bare, distorted (100) surface of cubic TaN, C atom (bonded to 3 H and In, and to Ta of the surface; one of 2 alike) of intact adsorbed InMe3, θ = 0.65 nm⁻² by r2SCAN ΔSCF on r2SCAN+rVV10 geometries (remark: its lab check passed, but had no case like this; the thin slab distorts; the surface is metastable, as it has a lower form; the slab is probably too thin, so it may be 0.4 eV off; at best metastable, as a reacted form is lower) -> C 1s core-level binding energy (CLBE, Fermi-level reference, aligned to one measured peak) 284.65 eV
Co [#194], ledge along [-12-10] characteristic of vicinal planes tilted towards (0001) from the (10-11) face, vicinal surface: (30-34), unreconstructed, step height: one layer, terrace width: 14.5 Å, terrace termination: short d12, edge termination: 2nd lowest PBEsol energy, min. CN: 7 (Co) by DFT-PBEsol (remark: the same calculation in r2SCAN+rVV10 missed its lab check; depends on the convention for the terraces' area, here their perpendicular projection) -> ledge formation energy per edge repeat unit 288 meV, step line energy 117.6 meV/Å
In2O3 in the amorphous phase, O atom (neighbours In at 2.11 Å (which has 6 O), In at 2.21 Å (5 O), In at 2.29 Å (5 O), In at 2.38 Å (4 O); 2.97 Å from the defect) at an O vacancy holding one H (charge -1; as H on metal; the missing O was bonded to 4 In; nearest metals In at 1.9 Å, In at 2.2 Å, In at 2.4 Å, In at 2.4 Å and In at 3.4 Å) by HSE06 ΔSCF on r2SCAN geometries (remark: not checked against measurements; a learned potential made the glass; it may ionize in a larger cell; metals trap two of the electrons, and in HSE06 such forms are almost never as stable as charge +1; includes a lasting rearrangement of the glass; without the cell's charged background, about 0.2 eV higher per unit of positive charge) -> O 1s core-level binding energy shift relative to the O average in the defect-free film -0.28 eV
clean Pt(111) surface, O atom (in C5MoO5; bonded to C; O-C 1.13 Å) of reacted Mo(CO)6 (split into C5MoO5 (on Pt) and CO (on Pt)), θ = 0.94 nm⁻² by r2SCAN ΔSCF on r2SCAN+rVV10 geometries (remark: not checked against measurements; other products may be lower; a charge-transfer final state, so the main line may lie higher) -> core-level shift (CLS) of O 1s, after addition of the surface's pre-adsorption work function, with respect to O bound to C in the free hexacarbonylmolybdenum(0) molecule -1.37 eV, final-state (screening) part of the O 1s shift (relative to O bonded to C in gaseous hexacarbonylmolybdenum, after adding the adsorbate-free surface's work function) -2.33 eV